Calculated properties

According to DD-RSH-CAM, the Si_i defect in ordered In0.5Al0.5P (P-4m2) (remark: the guest may have taken a host atom's site) has a shortest Si–P bond length, q = +4 of 2.26 angstrom.